Simulation summary

1. Cu2AgCd3Mg2 in C222, orthorhombic: r2SCAN (remark: doubtful: the cell and its end members may not have kept one structure) mixing enthalpy with respect to I4/mmm MgAg2Cu and I4/mmm MgCd2Cu -13.56 meV/atom